We ran r2SCAN+rVV10 on Ba2CdGe2O7 (space group P-421m) and found that its theoretical bandgap is 3.41 eV.
When NaAsF6 (space group Fm-3m) is calculated with G₀W₀@r2SCAN, the theoretical G0W0 band gap is 11.75 eV.
We ran DFT-r2SCAN on Y2Ni4Ga3 intermetallic (space group R-3m) and found that its cell volume per atom is 15.5 A^3/atom.
When a (210) slab of platinum silicide (PtSi2) (space group Fm-3m) is calculated with DFT-r2SCAN, the surface energy is 1.02 J/m².
When the (10-12) surface of BaCu2SnS4 (space group P3121) is calculated with DFT-r2SCAN, the surface energy is 0.54 J/m².
When a single aluminum impurity atom in zirconium nitride (Zr4N) (space group Cmce) is calculated with DFT-r2SCAN, the E_sol(Al) is 0.33 eV, the solution enthalpy ΔH_sol of Al at the solid solubility limit is 1.66 eV and the change in supercell volume due to one Al atom is -6.9 Å3.
When the (001) surface of Mn2FeGe3 (space group Cmmm) is calculated with DFT-r2SCAN (remark: on the Mn2FeGe side of (001), N next to Mn, H to Fe and Mn), the E_ads(dissociated NH3, adjacent fragments, r2SCAN) is -1.18 eV.
When Ca4PdCu3 intermetallic (space group Pmm2) is calculated with DFT-r2SCAN, the particle elongation (Gibbs–Wulff construction) is 1.02, the flatness of the Wulff construction is 1.4, the Wulff area fraction of the main facet family is 45 %, the weighted surface energy γ̄ (Wulff shape) is 0.69 J/m², the ΔE_f (5 nm particle) is -0.129 eV atom⁻¹ and the equilibrium morphology sphericity is 0.89.
When strontium gallium selenide (SrGa2Se4) (space group Cccm) is calculated with DFT-r2SCAN, the cell volume per atom is 27.2 A^3/atom.
When niobium vanadium selenide (Nb4VSe8) (space group P63/mmc) is calculated with DFT-r2SCAN, the bulk elastic modulus is 74 GPa.
We ran DFT-r2SCAN on the (001) surface of Zr3TiO8 (space group I-42m) (remark: on the second side of (001), next to O, Ti and Zr) and found that its E_ads(dissociated H2, adjacent fragments, r2SCAN) is 0.28 eV.
We ran r2SCAN0 on hafnium tantalum oxide (Hf15TaO32) (space group P1) (remark: the magnetic order is undecided) and found that its highest magnetic moment on any atom is 0.39 μB and its μ_0M_s is 0.02 T.
We ran DFT-r2SCAN on Zr5Co2 intermetallic (space group C2/c) and found that its bulk elastic modulus is 115 GPa.
We ran r2SCAN+rVV10 on EuNi2Sb2 (space group I4/mmm) and found that its formation energy per atom is -0.61 eV atom⁻¹.
When MgSb4Se7 (space group P-3m1) is calculated with the study of doping limits (r2SCAN+rVV10, against HSE06's band edges), the n-type Fermi-level pinning position below the conduction band edge is 0.35 eV.
We ran r2SCAN+rVV10 on the β-NaFeO2-type MgSiN2(210) surface (remark: may be polar) and found that its surface energy is 2.52 J/m².
When TeSe3O (space group P1) is calculated with r2SCAN+rVV10, the theoretical density is 4.94 g/cc, the decomposition energy (negative if stable) is 111 meV atom⁻¹ and the cohesive energy of the solid is 2.92 eV atom⁻¹.
When a (100) slab of zinc iron vanadium oxide (Zn2FeV3O11) (space group P-1) is calculated with DFT-r2SCAN, the surface energy is 0.59 J/m².
We ran DFT-r2SCAN on defect chalcopyrite ZnGa2Te4 (space group I-4) and found that its formation energy per atom is -0.47 eV atom⁻¹.
When BiIn4Te3 (space group I4/mmm) is calculated with the RPA on the volume (on r2SCAN's orbitals), the RPA atomic volume is 29.51 A^3/atom.
We ran DFT-r2SCAN on the (10-10) surface of Hf2GeC (space group P63/mmc) (remark: on (10−10), C next to Hf, H to C) and found that its E_ads(dissociated CH4, adjacent fragments, r2SCAN) is 0.62 eV.
When Bi2O2(SO4) (space group C2/c) is calculated with DFT-r2SCAN, the shear elastic modulus is 40 GPa and the modulus of elasticity is 106 GPa.
We ran r2SCAN+rVV10 on lanthanum molybdenum palladium antimonide (La16MoPd15Sb32) (space group I-42m) and found that its magnetic moment is 0.00 μB per atom.
We ran r2SCAN+U on Mn2VSbO6 (space group P21/c) and found that its bulk elastic modulus is 187 GPa.